DFT results

| formula | space group | theory | remark | heat of formation [eV per atom] |
|---|---|---|---|---|
| Pt8Zr | I4/mmm | SOGGA | - | -0.51 |
| hexagonal intermetallic RhCu6Pt | P-6m2, #187 | HSE06 | - | -0.06 |
| Zr4N5 | C2/m | optB88-vdW | doubtful: it includes the strain energy of another functional's geometry | -1.89 |
| orthorhombic Ag2CdGeS2Se2 | Fmm2, #42 | HSE06 | - | -0.42 |
| hexagonal intermetallic Au5Zn | P-62m, #189 | r²SCAN | - | -0.07 |
| orthorhombic intermetallic MoIrCu2Al2 | Fmm2, #42 | GGA-PBEsol | - | -0.13 |
| orthorhombic lanthanum copper oxide (La2CuO4) | Cmce, #64 | AM05 | doubtful: it includes the strain energy of another functional's geometry | -2.55 |
| Ca2ScAuS6 | Fm-3m | HSE06 | doubtful: it includes the strain energy of another functional's geometry | -0.81 |
| tetragonal silver aluminum titanium telluride (AgAlTiTe4) | I-4, #82 | BEEF-vdW | - | -0.37 |
| monoclinic intermetallic Ag2Au3In | C2, #5 | mBEEF | - | -0.13 |
| tetragonal intermetallic SrLaCu2In12 | I4/mmm, #139 | PET-OMAD-S (machine-learned potential) | - | -0.16 |
| BaSrYFeO6 | F-43m | GGA-PBEsol | - | -2.58 |
| tetragonal intermetallic Hf8Ru3Pt | P4/mmm, #123 | PET-OMat-S (machine-learned potential) | - | -0.54 |
| orthorhombic intermetallic SrPdFeAl5 | Imm2, #44 | GGA-PBEsol | - | -0.42 |
| RuNi3 | Pm-3m | WC | - | 0.15 |
| tetragonal NpCuSbO | P4/nmm, #129 | rMS-RPBEl | doubtful: it includes the strain energy of another functional's geometry | -1.09 |
| monoclinic Zn2HgN6F6 | C2/m, #12 | vdW-DF-C09 | - | -1.34 |
| orthorhombic ordered Sn0.6Si0.4 | Imma, #74 | HSE06 | doubtful: it includes the strain energy of another functional's geometry | 0.15 |
| rhombohedral LaInSeTe | R3m, #160 | TPSS | - | -1.23 |
| Mg2CdZnTe4 | Cm | r²SCAN | doubtful: it includes the strain energy of another functional's geometry | -0.79 |
| CaHgZnSi2 | I-4m2 | MACE-MPA-0 (machine-learned potential) | - | -0.15 |
| hexagonal lithium niobium sulfide (LiNbS2) | P-6m2, #187 | MS2 | - | -1.40 |
| BaTiP2 | Cmcm | r²SCAN | - | -1.19 |
| Pb4SnSe5 | R-3m | WC | doubtful: it includes the strain energy of another functional's geometry | -0.58 |